First-principles data

## rhombohedral NiVLa2O6 in R-3, #148, -1% (0001) biaxial strain
HSE results
remark: not the ground state
total magnetic moment per atom: 0.30 μB per atom

## orthorhombic triuranium octoxide in Cmmm, #65, optimized from a Cmmm geometry
HSE results
total magnetic moment per atom: 0.18 μB per atom

## triclinic CoCdMgAs2O8 in P1, #1, -0.8% (001) biaxial strain
r²SCANh results
total magnetic moment per atom: 0.23 μB per atom

## Co8TiMn3Ga4 in Pm-3m
r²SCAN results
total magnetic moment per atom: 0.88 μB per atom

## Ba2CoZnO2S2 in P3m1, +2.4% biaxial strain in the (0001) plane
GGA-PBEsol results
total magnetic moment per atom: 0.38 μB per atom

## tetragonal NiPd2Mn in P4/mmm, #123
r²SCAN+rVV10 results
remark: not the ground state
total magnetic moment per atom: 1.41 μB per atom

## orthorhombic PdCo2SiO4 in Fmm2, #42
mBEEF results
total magnetic moment per atom: 0.75 μB per atom

## tetragonal Al2Co3 in P4/mmm, #123, +1% (001) biaxial strain
rSCAN results
total magnetic moment per atom: 0.52 μB per atom

## hexagonal chromium(II) sulfide in P63/mmc, #194
GGA-PBEsol results
total magnetic moment per atom: 0.00 μB per atom

## orthorhombic Ga4Ni2LuDy in Amm2, #38
HSE12 results
remark: not the ground state
total magnetic moment per atom: 0.67 μB per atom

## rhombohedral ZnCo4Si3 in R3, #146, -2.4% (0001) biaxial strain
OFR2 results
total magnetic moment per atom: 0.25 μB per atom

## Ti3VCr2N2 in P-3m1
N12 results
total magnetic moment per atom: 0.45 μB per atom